Calculated properties

gas-phase dissociative electron attachment e⁻ + GeF4(OMe2) → GeF3(OMe2)⁻ (as loosely held pieces) + F by PBE0-D3(BJ)//ωB97X-D3(BJ) (remark: not checked against measurements) => minimum energy thermochemically required for the reaction at 0 K 1.53 eV
gaseous Rh(O2CH)2⁺, singlet, cation of: bis(formato)rhodium by ωB97X-D3(BJ) (remark: a ground state's spin is unsure) => zero-point vibrational energy 1.355 eV
Sb-substituted SnO₂ (P42/mnm, 2.08% of the Sn sublattice, dopant concentration 5.7×10²⁰ cm⁻³), periodic array of neutral dopants, at the undoped r2SCAN lattice, no spin-orbit coupling by LAK on r2SCAN geometries (remark: not checked against measurements) => band velocity at the Fermi surface normalized to the undoped band's (corrected for the dopant array's band folding) 1, Fermi-surface spectral weight of the unfolded band 95 %, projection of the band onto Sb atoms at the Fermi surface 4.5 %, projected weight of the undoped band on the atom to be replaced, at the Fermi surface 1.2 %
Mo (Im-3m), jump of one solute Re atom into a neighboring Mo vacancy, 2.73 Å jump with fractional vector 0.5, 0.5, 0.5 by PBEsol + a wind-force scattering model (remark: the same calculation in r2SCAN missed its lab check; the scattering model may not suit this case; its sign is often wrong in transition metals) => wind effective charge–resistivity product K for current along the hop direction (negative if the atom is pushed with the electrons) 46 micro-ohm cm
reaction of [Mn(NH₃)(H₂O)₅]²⁺ with NH₃ in water to give [Mn(NH₃)₂(H₂O)₄]²⁺ and H₂O by PBE0-D3(BJ)/SMD//B3LYP-D4 with 12 explicit outer waters (remark: the same calculation in ωB97M-V/SMD missed its lab check; the method's mean absolute error on like measurements is 2.2 log units) => base-10 logarithm of the binding constant K at 25 °C 2.2
OH/NH-covered β-Si₃N₄(0001), with 6.0 OH nm⁻² and 6.0 NH nm⁻², reaction O-H* + Mo(NtBu)2(NMe2)2 → O-Mo(NtBu)(NHtBu)(NMe2)2* (Mo(NtBu)2(NMe2)2 = bis(tert-butylimido)bis(dimethylamido)molybdenum), 1.50 nm² cell, gas at 10 Pa by transition-state theory on optB88-vdW//r2SCAN+rVV10 (remark: r2SCAN+rVV10 missed its lab check on sticking probabilities; a lower path may exist; the product can fall back, so it assumes a further step that takes 1 s; the slab has a lower form; with estimated vibrations) => log10 of the site-normalized net reaction rate in s⁻¹ at 150 °C, with competing channels neglected -1.9, log10 of the site-normalized net reaction rate in s⁻¹ at 250 °C, with competing channels neglected -4.9, log10 of the site-normalized net reaction rate in s⁻¹ at 350 °C, with competing channels neglected -7.0, log10 of the site-normalized net reaction rate in s⁻¹ at 450 °C, with competing channels neglected -8.5
hexagonal gallium nitride, arsenic substituting for gallium, charge +2, no free-carrier scattering, 1e20 defects/cm³, averaged over directions by HSE06 (partly with r2SCAN force constants) + T-matrix and Boltzmann transport (remark: the same calculation in r2SCAN missed its lab check on dopants that give free carriers; the defect's scattering is probably a little low) => lattice thermal conductivity at 300 K with defect scattering from force-constant changes only 176 W m-1 K-1
amorphous SiO2 with 4.1 OH per nm², reaction [C7H17NO2Si]H* + Ru(EtCp)2 → [C7H17NO2Si]Ru(EtCp)* + EtCpH (Ru(EtCp)2 = bis(ethylcyclopentadienyl)ruthenium) at a full inhibitor layer of (3-aminopropyl)triethoxysilane (bound by APTES + H* → SiC7H18NO2* + C2H6O; 1.4 per nm²), less one molecule per cell,, 1.45 nm² cell, gas at 10 Pa by transition-state theory on ωB97M-V//r2SCAN+rVV10 (remark: not checked against measurements; an unconfirmed saddle; one patch of a glass that a learned potential made; other bonds change too; the product can fall back, so it assumes a further step that takes 1 s; the separated products may be too high; the slab has a lower form; with estimated vibrations) => log10 of the site-normalized net reaction rate in s⁻¹ at 150 °C, with competing channels neglected -30.3, log10 of the site-normalized net reaction rate in s⁻¹ at 250 °C, with competing channels neglected -24.9, log10 of the site-normalized net reaction rate in s⁻¹ at 350 °C, with competing channels neglected -21.4
Cu(111) with a single adatom, added Cu atom (originally bonded to 3 Cu) carrying 1 Cl and 1 py (py = pyridine), 1.37 nm² cell by r2SCAN+rVV10 => atoms-in-molecules (AIM) Bader charge of Cu 0.47 e, total Bader charge on the ligands -0.52 e, outward shift of the Cu atom 0.13 angstrom, shortest bond length between the Cu atom and the surface 2.46 angstrom, residual coordination number of the Cu atom to the surface 3
Ga substituting for one Nb atom at a depth of 4.6 Å in Nb(110) by RPBE on rescaled rev-vdW-DF2 geometries (remark: the same calculation in rev-vdW-DF2 missed its lab check on pure metals) => reaction energy of Ga-for-Nb substitution by GaH₃ gas, with 3/2 H₂(g) and solid Nb as by-products -1.83 eV
amorphous InGaZnO4 (cooled at 3 K/ps), O atom (bonded to 3 Ga at 1.85 to 1.89 Å), defect-free, quenched sample 5 by HSE06 on r2SCAN geometries (remark: such values missed their lab check; a learned potential made the glass) => C_Q(¹⁷O) 5.67 MHz
unsupported 8-cation-layer (101) slab cleaved from ferroelectric o-HfO₂ (Pca21), polar axis c, with 1 × (O replaced by 2 Cl) on each face per 36 Å² cell, faces named by its polarization as cut by LDA on r2SCAN+rVV10 geometries (remark: not checked against measurements; the film left that phase as it relaxed, and what it became depends on the search) => surface excess energy per unit area, averaged over the top and bottom surfaces and referenced to the crystal and free HCl and H₂O at 0 K 0.712 J m-2, formation energy relative to bulk monoclinic P21/c and gas-phase HCl and H₂O at 0 K 250.7 meV per cation, energy of the exchange reaction between the bare film and HCl, evolving H₂O, per O replaced by 2 Cl (negative if exothermic) -3.394 eV, vacuum level difference between the polar faces (positive minus negative) -0.01 eV
initially bare Ir(111), after adsorbing 3.9 I per nm², reaction HI(g) → I(surface) + 1/2 H2(g), 0.76 nm² cell by r2SCAN+rVV10 (remark: this method missed its lab check) => avg. reaction energy, zero to current coverage -2.13 eV
gaseous ZrCp(NH2)3 by PBE0-D3(BJ) => magnitude of the dipole moment 0.09 D, HOMO level -6.57 eV, calculated ΔE_HOMO-LUMO 6.25 eV, E_ZPVE 415.8 kJ mol⁻¹, standard absolute molar entropy, 298 K 445 J/(mol K), harmonic ν̃ of the most intense IR band 613 cm^-1
a-GaZnO (Ga:Zn = 1:2), Zn atom (neighbours O at 1.95, 1.98, 2.01 and 2.06 Å; H at 1.81 Å; nearest metal Ga at 2.89 Å; 1.81 Å from the defect) at interstitial H (charge 0; as H on metal; nearest metals Zn at 1.8 Å, Zn at 2.3 Å, Zn at 2.4 Å, Ga at 2.7 Å and Ga at 2.8 Å) by HSE06 on r2SCAN geometries (remark: a learned potential made the glass; the structure isn't a minimum in HSE06; the isotropic part lacks core polarization; this form is never the stable one in HSE06) => isotropic value of the ⁶⁷Zn hyperfine A tensor -24.5 MHz, smallest-magnitude principal value of the ⁶⁷Zn hyperfine tensor -12.2 MHz, principal ⁶⁷Zn HFCC (middle in magnitude) -27.0 MHz, ⁶⁷Zn hyperfine coupling Azz (largest-magnitude principal value) -34.4 MHz
bulk crystalline ZrF₄ (C2/c), etch reaction ZrF4(s) + 4 HBr(g) → ZrBr4(g) + 4 HF(g) by RPBE//r2SCAN+rVV10 (remark: only r2SCAN+rVV10 has a lab check's verdict) => energy of the overall reaction per atom removed 1.31 eV